Calculations on tetragonal AlAuRb2As2 (#84) with HSE06 yield a theoretical energy gap of 1.99 eV.